{"formula": "hexagonal barium titanate", "sg": "P63/mmc", "case": "point defect Zr(Ti) (site 1 of 2), 1-in-6 replacement", "xc": "r2SCAN+D3(BJ)", "substitution energy [eV]": -0.9}
{"formula": "PtCoO2", "sg": "R-3m", "case": "point defect Cd(Co), 1-in-7 replacement", "xc": "OFR2", "remark": "doubtful: it includes the strain energy of another functional's geometry", "substitution energy [eV]": 2.9}
{"formula": "Y2AgSn", "sg": "P4/mmm", "case": "Li substituting for Ag, 1 in 8", "xc": "r2SCAN+rVV10", "substitution energy [eV]": 0.1}
{"formula": "Pt3Cu2", "sg": "P-3m1", "case": "point defect Zn(Cu), 1-in-14 replacement", "xc": "rMS-RPBEl", "remark": "doubtful: it includes the strain energy of another functional's geometry", "substitution energy [eV]": -0.8}